Q: What does r2SCAN+rVV10 give for an inhibitor layer of chlorotrimethylsilane (bound by SiMe3Cl → SiC3H9* + Cl*) on clean (110) facet of W (1.48 nm² cell, 0.7 molecules per nm²) (remark: its electronic state is in doubt)?
A: The mean length of the Si-W bonds to the surface is 2.71 Å, the mean length of the C-W bonds to the surface is 2.62 Å, the mean Bader charge of a molecule's largest adsorbed fragment is -0.30 e and the change in the cell's dipole moment from the uninhibited surface (positive if its positive end points outward) is 0.59 e Å.